trirutile-type MgBi2O6, Zn substituting for Bi (Zn_{Bi}), 1 in every 8 substituted by DFT (r2SCAN) → substitution energy 4.16 eV
Hf2TiGa2 (space group P4/mbm), (100) surface, 10.4 Å film by hybrid DFT (HSE06) (remark: doubtful: it includes the strain energy of another functional's geometry) → surface energy 2.28 J/m2